Simulation summary

r2SCAN+rVV10 with HSE06 band edges run on CdS(110) (F-43m)/Ba3MgNb2O9(01-11) (P-3m1) junction, lattice match 3 finished: valence band discontinuity ΔE_v (positive if higher in CdS) = 1.86 eV, conduction band discontinuity ΔE_c (positive if higher in CdS) = -0.284 eV
r2SCAN+rVV10 with HSE06 band edges run on NaF(100) (Fm-3m)/KCl(100) (Fm-3m) junction, lattice match 2 finished: valence band discontinuity ΔE_v (positive if higher in NaF) = -1.06 eV, conduction band discontinuity ΔE_c (positive if higher in NaF) = 1.19 eV